{"compound": "cubic double perovskite Sr₂AlSbO₆", "method": "r²SCAN, averaged at 300 K, over all directions", "average effective mass of holes [m0]": 1.71}
{"compound": "Sn₄Ge₄SeS₇", "space_group": "P2₁, #4", "method": "r²SCAN, averaged at 300 K, over all directions", "average effective mass of holes [m0]": 0.41}
{"compound": "CdZnInOF₅", "space_group": "Cmm2, #35", "method": "r²SCAN+rVV10, averaged at 300 K", "average effective mass of holes [m0]": 3.52}
{"compound": "BaAg₂GeS₄", "space_group": "I222, #23", "method": "r²SCAN, averaged at 300 K, over all directions", "average effective mass of holes [m0]": 0.49}
{"compound": "ZnInOF₃", "space_group": "Amm2, #38", "method": "r²SCAN+rVV10, averaged at 300 K", "average effective mass of holes [m0]": 6.04}
{"compound": "PbLa₂S₄", "space_group": "I4̄2d, #122", "method": "r²SCAN+rVV10, without spin-orbit coupling, averaged at 300 K", "average effective mass of holes [m0]": 1.44}
{"compound": "Li₃CdZn₂In₃As₃P₃", "space_group": "Pmm2, #25", "method": "r²SCAN, without spin-orbit coupling, averaged at 300 K", "average effective mass of holes [m0]": 0.24}
{"compound": "Zn₂SiS₄", "space_group": "I4̄, #82", "method": "r²SCAN+rVV10, averaged at 300 K", "average effective mass of holes [m0]": 1.11}
{"compound": "BiSbS₃", "space_group": "C2/m, #12", "method": "r²SCAN, without spin-orbit coupling, averaged at 300 K", "average effective mass of holes [m0]": 1.47}
{"compound": "PbS (lead sulphide)", "space_group": "P4/ncc, #130", "method": "r²SCAN, without spin-orbit coupling, averaged at 300 K, over all directions", "average effective mass of holes [m0]": 0.41, "lab value": "PbS (Fm-3m): hole mass = 0.1 m_e"}
{"compound": "Zn₄In₂As₃I₅", "space_group": "Pmm2, #25", "method": "r²SCAN, without spin-orbit coupling, averaged at 300 K", "average effective mass of holes [m0]": 0.23}
{"compound": "MgZn4O5", "space_group": "I4/m", "method": "r²SCAN, averaged at 300 K, over all directions", "average effective mass of holes [m0]": 1.28}
{"compound": "GaAlGeSiAs₂", "space_group": "P6₃mc, #186", "method": "r²SCAN+rVV10, without spin-orbit coupling, averaged at 300 K, over all directions", "average effective mass of holes [m0]": 0.51}
{"compound": "BaCd₂P₂", "space_group": "P3̄m1, #164", "method": "r²SCAN, averaged at 300 K, over all directions", "average effective mass of holes [m0]": 0.42}
{"compound": "GeSi₂O₆", "space_group": "P2₁2₁2₁, #19", "method": "r²SCAN, averaged at 300 K, over all directions", "average effective mass of holes [m0]": 7.33}
{"compound": "LuCl₃ (lutetium trichloride)", "space_group": "R3̄c, #167", "method": "r²SCAN, averaged at 300 K, over all directions", "average effective mass of holes [m0]": 2.17}